DFT results

compound & space group & theory & result \\
\hline
Cd2SnSiAs4 & I-4 & r2SCAN+rVV10 & root-mean-square displacement of Cd along one axis at 0 K 0.046 angstrom; root-mean-square displacement of Sn along one axis at 0 K 0.039 angstrom; root-mean-square displacement of Si along one axis at 0 K 0.050 angstrom; root-mean-square displacement of As along one axis at 0 K 0.043 angstrom \\
eta-carbide Nb$_3$Cr$_3$C & - & DFT-r2SCAN & root-mean-square displacement of Nb along one axis at 0 K 0.032 angstrom; root-mean-square displacement of Cr along one axis at 0 K 0.039 angstrom; root-mean-square displacement of C along one axis at 0 K 0.050 angstrom \\
TlGdS$_2$ & No. 166 & r2SCAN+rVV10 & root-mean-square displacement of Tl along one axis at 0 K 0.045 angstrom; root-mean-square displacement of Gd along one axis at 0 K 0.035 angstrom; root-mean-square displacement of S along one axis at 0 K 0.053 angstrom \\
tetragonal BiOCl & P4/nmm & r2SCAN+rVV10 & root-mean-square displacement of Bi along one axis at 0 K 0.032 angstrom; root-mean-square displacement of O along one axis at 0 K 0.055 angstrom; root-mean-square displacement of Cl along one axis at 0 K 0.058 angstrom \\
monoclinic triiron tetraselenide & - & r2SCAN+rVV10 & root-mean-square displacement of Fe along one axis at 0 K 0.052 angstrom; root-mean-square displacement of Se along one axis at 0 K 0.043 angstrom \\
rubidium carbonate & No. 14 & DFT-r2SCAN & root-mean-square displacement of Rb along one axis at 0 K 0.053 angstrom; root-mean-square displacement of C along one axis at 0 K 0.059 angstrom; root-mean-square displacement of O along one axis at 0 K 0.076 angstrom \\
NH$_4$In(C$_2$O$_4$)$_2$·2H$_2$O & No. 180 & r2SCAN+rVV10 & root-mean-square displacement of N along one axis at 0 K 0.089 angstrom; root-mean-square displacement of H along one axis at 0 K 0.157 angstrom; root-mean-square displacement of In along one axis at 0 K 0.039 angstrom; root-mean-square displacement of C along one axis at 0 K 0.058 angstrom; root-mean-square displacement of O along one axis at 0 K 0.073 angstrom \\
MgPd$_5$P & No. 123 & DFT-r2SCAN & root-mean-square displacement of Mg along one axis at 0 K 0.056 angstrom; root-mean-square displacement of Pd along one axis at 0 K 0.036 angstrom; root-mean-square displacement of P along one axis at 0 K 0.046 angstrom \\
InTa$_7$O$_{19}$ & No. 188 & DFT-r2SCAN & root-mean-square displacement of In along one axis at 0 K 0.040 angstrom; root-mean-square displacement of Ta along one axis at 0 K 0.028 angstrom; root-mean-square displacement of O along one axis at 0 K 0.057 angstrom \\
KNO3 phase IV & Pnma & DFT-r2SCAN & root-mean-square displacement of K along one axis at 0 K 0.064 angstrom; root-mean-square displacement of N along one axis at 0 K 0.061 angstrom; root-mean-square displacement of O along one axis at 0 K 0.078 angstrom \\
corundum-type gallium(III) oxide & - & DFT-r2SCAN & root-mean-square displacement of Ga along one axis at 0 K 0.035 angstrom; root-mean-square displacement of O along one axis at 0 K 0.050 angstrom \\
monoclinic praseodymium aluminum borate & - & DFT-r2SCAN & root-mean-square displacement of Pr along one axis at 0 K 0.033 angstrom; root-mean-square displacement of Al along one axis at 0 K 0.043 angstrom; root-mean-square displacement of B along one axis at 0 K 0.049 angstrom; root-mean-square displacement of O along one axis at 0 K 0.052 angstrom \\
potassium tetrafluorocobaltate(II) & No. 12 & r2SCAN+U & root-mean-square displacement of K along one axis at 0 K 0.061 angstrom; root-mean-square displacement of Co along one axis at 0 K 0.041 angstrom; root-mean-square displacement of F along one axis at 0 K 0.071 angstrom \\
RbCrSe$_2$ & No. 160 & DFT-r2SCAN & root-mean-square displacement of Rb along one axis at 0 K 0.050 angstrom; root-mean-square displacement of Cr along one axis at 0 K 0.043 angstrom; root-mean-square displacement of Se along one axis at 0 K 0.042 angstrom \\
ZnRu2O6 & P321 & DFT-r2SCAN & root-mean-square displacement of Zn along one axis at 0 K 0.040 angstrom; root-mean-square displacement of Ru along one axis at 0 K 0.029 angstrom; root-mean-square displacement of O along one axis at 0 K 0.052 angstrom \\
Co8RuS8 & Fm-3m & DFT-r2SCAN & root-mean-square displacement of Co along one axis at 0 K 0.038 angstrom; root-mean-square displacement of Ru along one axis at 0 K 0.032 angstrom; root-mean-square displacement of S along one axis at 0 K 0.043 angstrom \\
SrSnF$_6$ & No. 148 & DFT-r2SCAN & root-mean-square displacement of Sr along one axis at 0 K 0.045 angstrom; root-mean-square displacement of Sn along one axis at 0 K 0.040 angstrom; root-mean-square displacement of F along one axis at 0 K 0.082 angstrom \\
Tl2SbF5 & Cmcm & r2SCAN+rVV10 & root-mean-square displacement of Tl along one axis at 0 K 0.045 angstrom; root-mean-square displacement of Sb along one axis at 0 K 0.041 angstrom; root-mean-square displacement of F along one axis at 0 K 0.079 angstrom \\
LiSr3SbO6 & R-3c & DFT-r2SCAN & root-mean-square displacement of Li along one axis at 0 K 0.109 angstrom; root-mean-square displacement of Sr along one axis at 0 K 0.039 angstrom; root-mean-square displacement of Sb along one axis at 0 K 0.029 angstrom; root-mean-square displacement of O along one axis at 0 K 0.061 angstrom \\
Cu2Sb-type MnAlGe & P4/nmm & DFT-r2SCAN & root-mean-square displacement of Mn along one axis at 0 K 0.040 angstrom; root-mean-square displacement of Al along one axis at 0 K 0.052 angstrom; root-mean-square displacement of Ge along one axis at 0 K 0.039 angstrom \\
AgCoS$_2$ & No. 194 & DFT-r2SCAN & root-mean-square displacement of Ag along one axis at 0 K 0.052 angstrom; root-mean-square displacement of Co along one axis at 0 K 0.036 angstrom; root-mean-square displacement of S along one axis at 0 K 0.044 angstrom \\
Zn$_2$SnSiAs$_4$ & No. 82 & DFT-r2SCAN & root-mean-square displacement of Zn along one axis at 0 K 0.048 angstrom; root-mean-square displacement of Sn along one axis at 0 K 0.038 angstrom; root-mean-square displacement of Si along one axis at 0 K 0.049 angstrom; root-mean-square displacement of As along one axis at 0 K 0.041 angstrom \\
B2 CuZn & - & DFT-r2SCAN & root-mean-square displacement of Cu along one axis at 0 K 0.048 angstrom; root-mean-square displacement of Zn along one axis at 0 K 0.046 angstrom \\
hexagonal DyCo₃B₂ & P6/mmm & DFT-r2SCAN & root-mean-square displacement of Dy along one axis at 0 K 0.031 angstrom; root-mean-square displacement of Co along one axis at 0 K 0.037 angstrom; root-mean-square displacement of B along one axis at 0 K 0.058 angstrom \\